Computed values

ruthenium monoaluminide (Pm-3m), step along [1-10] on the (110) surface, one-layer step without reconstruction, taken from a (5 5 -1) vicinal with 14.9 Å terraces, most stable PBEsol edge at the centre of the chemical potential window, lowest coordination at Al (CN 7), 0.5 more Al per period along the step than bulk and terraces account for by r2SCAN+rVV10 on rescaled PBEsol geometries (remark: this method missed its lab check; not converged with the slab's thickness or the k-mesh) => step-edge formation energy per repeat (Δμ at the centre of the window between the elemental limits) 220 meV, step line energy at the midpoint of the chemical potential range bounded by the pure elements 52.2 meV/Å, step energy per repeat unit under Ru-rich conditions (Δμ_Ru = 0 relative to elemental Ru) 570 meV, step energy per repeat unit under Al-rich conditions (Δμ_Al = 0 relative to elemental Al) -130 meV
Rh (Fm-3m), open step along [11-2] on the (111) surface, unreconstructed, one layer high, from the vicinal (243) surface with terraces 8.0 Å wide by RPBE on rescaled PBEsol geometries (remark: the same calculation in r2SCAN+rVV10 missed its lab check) => step formation energy E_step per unit cell along the step 846 meV, step formation energy β per unit length 179.5 meV/Å
nickel monoaluminide (Pm-3m), step along [1-10] on the (110) surface, one-layer step without reconstruction, taken from a (5 5 -1) vicinal with 14.3 Å terraces, most stable PBEsol edge at the centre of the chemical potential window, lowest coordination at Al (CN 7), 0.5 more Al per period along the step than bulk and terraces account for by DFT (PBEsol) (remark: the same calculation in r2SCAN+rVV10 missed its lab check) => step-edge formation energy per repeat (Δμ at the centre of the window between the elemental limits) 464 meV, step line energy at the midpoint of the chemical potential range bounded by the pure elements 114.6 meV/Å, step energy per repeat unit under Ni-rich conditions (Δμ_Ni = 0 relative to elemental Ni) 804 meV, step energy per repeat unit under Al-rich conditions (Δμ_Al = 0 relative to elemental Al) 124 meV
copper (Fm-3m), B step (close-packed, with a triangular microfacet) on the (111) surface, no reconstruction, monolayer-high, from the (221) vicinal surface with 7.3 Å wide terraces by r2SCAN+rVV10 on rescaled PBEsol geometries (remark: this method missed its lab check) => step formation energy E_step per unit cell along the step 313 meV, step formation energy β per unit length 124.1 meV/Å
Co (P63/mmc), open step along [1-100] on the (0001) surface, unreconstructed, one layer high, from the vicinal (11-24) surface with terraces 2.5 Å wide, mean of two alternating steps by DFT (PBEsol) (remark: the same calculation in r2SCAN+rVV10 missed its lab check) => step formation energy E_step per unit cell along the step 945 meV, step formation energy β per unit length 222.4 meV/Å
nickel disilicide, B step (close-packed, with a triangular microfacet) on the (111) surface, fluorite structure, unreconstructed, full Si-Ni-Si trilayer termination, stoichiometric single-layer step on vicinal (331), terrace width 7.7 Å, most stable edge in PBEsol at midpoint chemical potentials, lowest-coordinated edge atom 6-fold Ni by RPBE on rescaled PBEsol geometries (remark: the same calculation in r2SCAN+rVV10 missed its lab check) => step formation energy E_step per unit cell along the step 324 meV, step formation energy β per unit length 83.6 meV/Å
aluminium (Fm-3m), open step along [11-2] on the (111) surface, no reconstruction, monolayer-high, from the (243) vicinal surface with 8.5 Å wide terraces by DFT (PBEsol) (remark: the same calculation in r2SCAN+rVV10 missed its lab check) => step formation energy E_step per unit cell along the step 492 meV, step formation energy β per unit length 100.1 meV/Å
wolfram (Im-3m), step along [1-11] on the (110) surface, no reconstruction, monolayer-high, from the (3 2 -1) vicinal surface with 6.4 Å wide terraces by DFT (PBEsol) (remark: the same calculation in r2SCAN+rVV10 missed its lab check) => step formation energy E_step per unit cell along the step 562 meV, step formation energy β per unit length 205.6 meV/Å
tungsten silicide, step along [1-10] on the (110) surface, C11b structure, unreconstructed, one layer high, from the vicinal (1 1 -1) surface with terraces 7.8 Å wide, third lowest-energy edge termination in PBEsol at midway chemical potentials, whose least coordinated atom is W with 5 neighbours, with 1 fewer Si atom per period than the crystal and its terraces would have by r2SCAN+rVV10 on rescaled PBEsol geometries (remark: this method missed its lab check; the unreconstructed terrace may be unstable against steps) => step-edge formation energy per repeat (Δμ at the centre of the window between the elemental limits) 1772 meV, step line energy at the midpoint of the chemical potential range bounded by the pure elements 390.4 meV/Å, step energy per repeat unit under W-rich conditions (Δμ_W = 0 relative to elemental W) 1525 meV, step energy per repeat unit under Si-rich conditions (Δμ_Si = 0 relative to elemental Si) 2019 meV
scandium trialuminide, open step along [11-2] on the (111) surface, L12 structure, unreconstructed, one layer high, from the vicinal (243) surface with terraces 8.6 Å wide, second lowest-energy edge termination in PBEsol at midway chemical potentials, whose least coordinated atom is Al with 6 neighbours, with 0.33 fewer Sc atoms per period than the crystal and its terraces would have by LDA on rescaled PBEsol geometries (remark: the same calculation in r2SCAN+rVV10 missed its lab check) => step-edge formation energy per repeat (Δμ at the centre of the window between the elemental limits) 1550 meV, step line energy at the midpoint of the chemical potential range bounded by the pure elements 156.7 meV/Å, step energy per repeat unit under Al-rich conditions (Δμ_Al = 0 relative to elemental Al) 1218 meV, step energy per repeat unit under Sc-rich conditions (Δμ_Sc = 0 relative to elemental Sc) 1882 meV
elemental tantalum (Im-3m), step along [001] on the (110) surface, no reconstruction, monolayer-high, from the (750) vicinal surface with 13.9 Å wide terraces by LDA on rescaled PBEsol geometries (remark: the same calculation in r2SCAN+rVV10 missed its lab check) => step formation energy E_step per unit cell along the step 498 meV, step formation energy β per unit length 152.8 meV/Å
titanium (P63/mmc), close-packed steps (A and B in turn) on the (0001) surface, average of the two alternating single-layer steps on the unreconstructed stepped (01-14) surface with 5.0 Å wide terraces by r2SCAN+rVV10 on rescaled PBEsol geometries (remark: this method missed its lab check) => step formation energy E_step per unit cell along the step 263 meV, step formation energy β per unit length 89.9 meV/Å
elemental ruthenium (P63/mmc), step along [-12-10] on the (10-10) surface, vicinal surface: (40-41), unreconstructed, step height: one layer, terrace width: 16.9 Å, terrace termination: short d12, edge termination: 2nd lowest PBEsol energy, min. CN: 6 (Ru) by DFT (PBEsol) (remark: the same calculation in r2SCAN+rVV10 missed its lab check) => step formation energy E_step per unit cell along the step 761 meV, step formation energy β per unit length 283.2 meV/Å
cobalt disilicide, A step (close-packed, with a square microfacet) on the (111) surface, structure: fluorite (C1), reconstruction: none, terrace termination: full Si-Co-Si layer, step height: one layer, vicinal surface: (112), terrace width: 8.7 Å, edge termination: third lowest in PBEsol energy at mid-range μ, least coordinated atom: Co (CN 4), Si deficiency relative to bulk and terraces: 1 per period by r2SCAN+rVV10 on rescaled PBEsol geometries (remark: this method missed its lab check) => step-edge formation energy per repeat (Δμ at the centre of the window between the elemental limits) 1562 meV, step line energy at the midpoint of the chemical potential range bounded by the pure elements 416.3 meV/Å, step energy per repeat unit under Co-rich conditions (Δμ_Co = 0 relative to elemental Co) 1238 meV, step energy per repeat unit under Si-rich conditions (Δμ_Si = 0 relative to elemental Si) 1886 meV
molybdenum (Im-3m), step along [010] on the (100) surface, no reconstruction, monolayer-high, from the (901) vicinal surface with 14.1 Å wide terraces by RPBE on rescaled PBEsol geometries (remark: the same calculation in r2SCAN+rVV10 missed its lab check; not converged with the slab's thickness or the k-mesh) => step formation energy E_step per unit cell along the step -8 meV, step formation energy β per unit length -2.6 meV/Å
metallic silver (Fm-3m), B step (close-packed, with a triangular microfacet) on the (111) surface, no reconstruction, monolayer-high, from the (775) vicinal surface with 15.7 Å wide terraces by DFT (PBEsol) (remark: the same calculation in r2SCAN+rVV10 missed its lab check) => step formation energy E_step per unit cell along the step 237 meV, step formation energy β per unit length 82.5 meV/Å
moly disilicide, step along [001] on the (110) surface, C11b structure, unreconstructed, one layer high, from the vicinal (320) surface with terraces 11.3 Å wide by LDA on rescaled PBEsol geometries (remark: the same calculation in r2SCAN+rVV10 missed its lab check) => step formation energy E_step per unit cell along the step 1288 meV, step formation energy β per unit length 165.3 meV/Å
titanium(III) nitride (Fm-3m), open step along [11-2] on the N-ended (111) surface, unreconstructed, one layer high, from the vicinal (375) surface with terraces 7.4 Å wide, second lowest-energy edge termination in PBEsol at midway chemical potentials, whose least coordinated atom is N with 2 neighbours, stoichiometric by RPBE on rescaled PBEsol geometries (remark: the same calculation in r2SCAN+rVV10 missed its lab check; a single point with large forces left, so relaxing it would change the energy; may include a rearrangement that the flat terrace's cell can't make; the unreconstructed terrace may be unstable against steps) => step formation energy E_step per unit cell along the step 772 meV, step formation energy β per unit length 147.3 meV/Å
iridium (Fm-3m), open step along [11-2] on the (111) surface, no reconstruction, monolayer-high, from the (465) vicinal surface with 13.6 Å wide terraces by RPBE on rescaled PBEsol geometries (remark: the same calculation in r2SCAN+rVV10 missed its lab check) => step formation energy E_step per unit cell along the step 1157 meV, step formation energy β per unit length 243.0 meV/Å
platinum (Fm-3m), A step (close-packed, with a square microfacet) on the (111) surface, no reconstruction, monolayer-high, from the (557) vicinal surface with 13.6 Å wide terraces by RPBE on rescaled PBEsol geometries (remark: the same calculation in r2SCAN+rVV10 missed its lab check) => step formation energy E_step per unit cell along the step 250 meV, step formation energy β per unit length 88.6 meV/Å